PBEsol, for the best-conducting or the mean polarisation run on ordered Mg0.25Cd0.75Ag [R-3m], wavelength: 633, thickness: 10 finished: energy of the lowest plasmon for the best-conducting or the mean polarisation = 8.04 eV
DFT-r2SCAN run on KW3O9 [P6/mmm] finished: root-mean-square Fermi velocity = 8.06 10⁵ m/s
DFT-HSE06 run on Dion–Jacobson BiNb2O7Rb finished: static dielectric constant = 26
HSE06, on the structure from r2SCAN, of the electrons alone, at long wavelengths run on Ca2F2O2 [P-3m1] finished: birefringence in HSE06 = 0.048, refractive index in HSE06 = 1.548
r2SCAN+rVV10 run on CdLuNaTe3 [Cmcm] finished: calculated band gap = 1.8 eV
DFT-r2SCAN run on Al3B8Mo [R-3m] finished: calculated band gap = 0.0 eV
DFT-r2SCAN run on B4CaMg5 [P-6m2] finished: density = 2.20 g/cm³, energy above competing phases = 116 meV/atom, cohesive energy = 3.66 eV/atom, states at Fermi level = 0.31 per eV per atom
DFT-HSE06 run on Tl2ZnCl4 [P21/c] finished: calculated least direct gap = 5.01 eV